Simulation summary

crystal  space group  method  result
ZrPd6Ag  P4/mmm, #123  DFT-r2SCAN  ħω_p 4.55 eV; RMS Fermi velocity 3.93 ×10⁵ m/s; electrical resistivity times electron MFP 11.3 ×10⁻¹⁶ Ω m²; ω_p,min 3.80 eV; largest intraband plasma frequency 4.89 eV; resistivity–mean free path product along the best axis 10.3 ×10⁻¹⁶ Ω m²
NiRuZnSn  F-43m, #216  DFT-r2SCAN  ħω_p 5.04 eV; RMS Fermi velocity 5.59 ×10⁵ m/s; electrical resistivity times electron MFP 12.6 ×10⁻¹⁶ Ω m²
K2LiCdF6  Fm-3m  DFT-r2SCAN  ħω_p 1.07 eV; RMS Fermi velocity 1.18 ×10⁵ m/s; electrical resistivity times electron MFP 55.6 ×10⁻¹⁶ Ω m²; current spin polarization -100 %
LaMg4Ir2  P4_2/mnm, #136  DFT-r2SCAN  ħω_p 3.67 eV; RMS Fermi velocity 5.76 ×10⁵ m/s; electrical resistivity times electron MFP 22.8 ×10⁻¹⁶ Ω m²; ω_p,min 3.40 eV; largest intraband plasma frequency 3.79 eV; resistivity–mean free path product along the best axis 21.3 ×10⁻¹⁶ Ω m²